Computed values

## a C dangling bond (backed by three Si) near the interface of SiO2 on the polar faces of 4H-SiC (model 3), 0.7 Å into the 4H-SiC from interface 2, the C face, (000-1), of 4H-SiC against SiO2, total charge 0, reaction: C• + H2 → C-H + H
HISS results
remark: one path at one site in one model; the same calculation in HSE06 missed its lab check
energy of the initial state relative to the neutral dangling bond alone and H2 in the gas: 0.12 eV
energy of the transition state relative to the neutral dangling bond alone and H2 in the gas: 0.50 eV
energy of the final state relative to the neutral dangling bond alone and H2 in the gas: 0.16 eV
reaction energy from separated reactants to separated products: 0.03 eV